{"compound": "interstitial N at the coincidence interface of RuAl(110) with Ta-terminated WC-type TaN(0001)", "system": "one solute atom per 1.51 nm², matched at 6:10 surface cells, rotated by 24.7°, TaN strained by 1.6% and -0.5%", "method": "r²SCAN", "remark": "not checked against measurements; an idealized interface, with no sites tried inside the TaN; its electronic state is unsure; the host has moments that may be an artifact; the conductor would break within itself first", "free-surface segregation energy from an interstitial site in bulk RuAl (negative if bound) (solute on the RuAl fracture surface) [eV]": -1.39}
{"compound": "fluorine interstitial at the coincident-site interface joining RuAl(110) to the Ti-terminated TiN(111) face", "system": "area per solute 1.64 nm², supercell with 13:21 surface cells, rotation angle 11.3°, in-plane strains in TiN of 1.7% and -1.2%", "method": "r²SCAN", "remark": "not checked against measurements; an idealized interface, with no sites tried inside the TiN; the conductor would break within itself first", "free-surface segregation energy from an interstitial site in bulk RuAl (negative if bound) (solute on the TiN fracture surface) [eV]": -6.34}